| formula | symmetry | case | theory | remark | result |
|---|---|---|---|---|---|
| otherwise clean Si(001) 2×1 surface with one Ge atom in the nearest equivalent outermost-layer site not bonded to the site | - | reaction H* + H* → H2(g) (recombinative desorption) at neighbouring atoms of two dimers in one row (Si-H and Si-H), 2.36 nm² surface cell | r²SCAN+rVV10 | this method missed its lab check on barriers; a bare dimer is flat rather than buckled in some state | forward reaction barrier, Ea,fwd 2.26 eV; reverse activation barrier measured from the adsorbed final state 0.13 eV |
| first-order saddle point on the gas-phase potential energy surface for SiCl(CH₃)₃ + Si(NH₂)(OSiH₃)₃ → Si(CH₃)₃(NHSi(OSiH₃)₃) + HCl | - | singlet path, step 1 of 2; second reactant: a molecular model of an amino group on oxide; surface modeled: silicon oxynitride | ωB97X-D3(BJ) | - | modulus of the imaginary frequency ω‡ 90 1/cm; Hirshfeld fragment charge (first reactant) -0.15 e |
| HCO on the Mo/Si-terminated (110) surface of tetragonal MoSi₂ | - | - | rev-vdW-DF2 | - | net Bader charge of the adsorbate -1.62 e; ΔΦ (after minus before adsorption) at one adsorbate per 1.25 nm² -0.05 eV; harmonic ν_max of the adsorbate 3024 1/cm |
| monoclinic indium gallium zinc oxide | P2/m, No. 10 | Ptᵢ migration, with its cations ordered, path: the lowest for long-range travel along one line, charge +2 | HSE06 | a rival form or path lies close; not checked against measurements | ΔP_min, lowest principal value of the transition-state elastic dipole tensor less the orientational average of the ground-state one (P > 0 for expansion) -4.9 eV; ΔP2 (ΔP1 ≤ ΔP2 ≤ ΔP3), principal values of the saddle-point elastic dipole minus the orientation-averaged ground-state dipole, positive = expansive 3.2 eV; maximum eigenvalue of the elastic dipole difference P_saddle − ⟨Pgs⟩, with ⟨ ⟩ the average over orientations (positive = expansive) 6.8 eV |